Crystal; Symmetry; Functional; Heat of formation [eV/atom]
ordered Sn₀.₂₅Ge₀.₆₂₅Si₀.₁₂₅; P3m1; MACE-MPA-0 (machine-learned potential); 0.07
Mo₂Ca₂SrBa₃O₁₂; P-4m2; r2SCAN meta-GGA; -2.97
Sn₂ZrSiO₈; Cm; SevenNet-l3i5 (machine-learned potential); -2.10
MoNb; I4₁/amd; PET-OMat-S (machine-learned potential); -0.06